DFT results

1. Ni2Pd2SiGe3 (Pm), 2 + 2 superlattice: DFT-r2SCAN avg. distance from Ni to its 10 NNs 2.583 Å, avg. distance from Pd to its 10 NNs 2.695 Å
2. Ni4SiGe3 (Pm): DFT-PBE avg. distance from Ni to its 10 NNs 2.564 Å